Computed values

Task: estimate the r²SCAN result for Pd_Pt in CoPt3 [No. 221] (1 in 24).
Answer: D(E) averaged from about 0.4 eV below to about 0.4 eV above EF 0.793 states/eV per atom, spin polarization ratio near the Fermi energy -18.52 %, total spin moment per cell 23.47 μ_B and highest spin moment of any atom 2.278 μ_B

Q: What does MS1 give for Ge_Sn in ordered MgSn0.5Si0.5P2 [No. 82] (1 in 8) (remark: doubtful: it includes the strain energy of another functional's geometry)?
A: The ΔE_sub is 0.00 eV.

Q: What does LDA give for the (11-20) surface of Ti2InN [R3m] (7.6 Å film) (remark: doubtful: it includes the strain energy of another functional's geometry)?
A: The E_surf is 2.18 J/m2.

Q: What does LDA give for hcp aluminum?
A: The D(E) averaged from about 0.4 eV below to about 0.4 eV above EF is 0.422 states/eV per atom.

Q: What does HSE03 give for the (110) surface of TiRhCu [I4mm] (11.1 Å film)?
A: The D(E) averaged from about 0.2 eV below to about 0.2 eV above EF is 0.494 states/eV per atom.

Q: What does HSEsol give for Ca5Cu2Cd [I4/mcm]?
A: The D(E) averaged from about 0.4 eV below to about 0.4 eV above EF is 0.551 states/eV per atom.

Task: estimate the r²SCAN+D4 result for As_O (site 1 of 4) in Ag2O4SiZn [No. 7] (1 in 16).
Answer: total spin moment per cell 1 μ_B and highest spin moment of any atom 0.160 μ_B

Task: estimate the r²SCAN result for ordered Zn0.25Cd0.5Hg0.25Te [No. 111].
Answer: E_form -0.46 eV/atom